Computed values

[HSE] tetragonal Ti3CN2(100) surface in P4/nmm, No. 129, slab thickness = 6.0 Å: work function = 3.31 eV
[optB88-vdW] rhombohedral Al9Cu4Pt2 in R3, No. 146, neutral V_Al center (site 5 of 5), 30-atom supercell, referenced to the pure elements (remark: doubtful: it includes the strain energy of another functional's geometry): formation energy = 0.92 eV
[N12-SX] In6GaPAs6 in R3m, neutral O interstitial, 42-atom cell: computed widest gap near the Fermi level = 0.434 eV, computed gap between filled and empty levels = 0.434 eV
[r²SCAN+SOC] tetragonal Al5TaTi4(110) surface in P4/mmm, No. 123, slab thickness = 4.0 Å (remark: doubtful: it includes the strain energy of another functional's geometry): surface energy = 1.87 J/m²
[r²SCAN+SOC] cubic La3CaSe4 in Pm-3m, No. 221, neutral Ca_Se center (next to 6 La), 32 atoms/cell: density of states within about 0.4 eV of the Fermi level = 0.468 states/eV per atom
[GGA-PBEsol] orthorhombic Cu3Ni2Ba in Cmcm, No. 63: density of states within about 0.4 eV of the Fermi level = 0.755 states/eV per atom
[GGA-PBEsol] orthorhombic Al5Ru6Mo(001) surface in Immm, No. 71, slab thickness = 12.7 Å: surface energy = 2.49 J/m²
[GGA-PBEsol] monoclinic CuTi4Si4 in C2/m, No. 12: bulk modulus = 157 GPa
[HSE] tetragonal CuSr2 in I4/mmm, No. 139: density of states within about 0.2 eV of the Fermi level = 0.887 states/eV per atom, mean Fermi velocity = 4.413 10⁵ m/s
[r²SCAN] triclinic In3YLa2Se5S in P1, No. 1: volume = 30.3 Å³ per atom
[r²SCAN+D3(BJ)] monoclinic Hf5SSe8Te in Cm, No. 8, nanosheet, 2L: cleavage energy = 0.34 J/m²
[BLYP] hexagonal CoRu2(11-20) surface in P-6m2, No. 187, slab thickness = 6.6 Å: density of states within about 0.2 eV of the Fermi level = 1.562 states/eV per atom, spin polarisation near the Fermi level = -17.15 %, largest spin moment on one atom = 1.694 μB
[revTPSS] Ag2V3S6Te in P-62m, N substituting for S (4-fold site), 16.7% N: density of states within about 0.4 eV of the Fermi level = 0.498 states/eV per atom
[r²SCAN] rhombohedral Al2WTi4C3 in R3m, No. 160, neutral V_Ti center (site 3 of 4), 40-atom supercell, referenced to the pure elements: formation energy = 5.78 eV
[HSE] cubic ZnAu2Sc(110) surface in Fm-3m, No. 225, slab thickness = 4.6 Å: computed band gap = 0.00 eV
[HSE] monoclinic Al2ZnAu2La in C2/m, No. 12, Ga_Au center, 1 in every 8 substituted: substitution energy = 0.41 eV
[HSE] Mg2YGa4 in C2/c, (001) surface, 8.6 Å film: density of states within about 0.2 eV of the Fermi level = 0.453 states/eV per atom
[PBEsol+U] rhombohedral CrRbSe2 in R3m, No. 160: largest spin moment on one atom = 3.316 μB
[PET-OMat-S (machine-learned potential)] monoclinic AuZrGe2 in C2/m, No. 12, neutral Au_i center, 32-atom supercell, referenced to the pure elements: formation energy = 1.60 eV
[HSE] tetragonal Fe3Ta2La(101) surface in P4/mmm, No. 123, slab thickness = 11.6 Å: density of states within about 0.2 eV of the Fermi level = 0.511 states/eV per atom
[HISS] orthorhombic SnCa2O4 in Pbam, No. 55, Pb_Sn center, 1 in every 4 substituted: computed widest gap near the Fermi level = 4.558 eV, computed gap between filled and empty levels = 4.558 eV [experimental value: undoped SnCa2O4 (Pbam): band gap 5.05 eV]
[AM05] trigonal Al3FeTi3Si2 in P31m, No. 157, neutral Fe_Ti center, 27-atom supercell, referenced to the pure elements (remark: doubtful: it includes the strain energy of another functional's geometry): formation energy = 1.77 eV
[GGA-PBEsol] tetragonal AgCu3Pt8 in P-4m2, No. 115: volume = 16.2 Å³ per atom
[OFR2] rhombohedral In2Au4Sb(10-11) surface in R-3m, No. 166, slab thickness = 9.3 Å (remark: doubtful: the cells may differ in a second way, such as a distortion that only some of them made, so their differences needn't come from the stated change): work function = 4.52 eV